Computed values

When BaRu2Si2 (P6222) is calculated with r²SCAN, the magnetization M is 0.00 μ_B/atom.